LaHI₂ (P6₃/mmc, hexagonal) by r2SCAN meta-GGA → electronic part of the relative permittivity at the r²SCAN level 4.88
Sr₃Lu₄O₉ (C2/m, monoclinic) by r2SCAN meta-GGA → electronic part of the relative permittivity at the r²SCAN level 3.88